Formula  Symmetry  Case  Functional  ΔE_rxn for hydrolytic decomposition yielding H2S [eV per H₂O]
ThS  Fm-3m  anion: S  DFT-r2SCAN  -2.18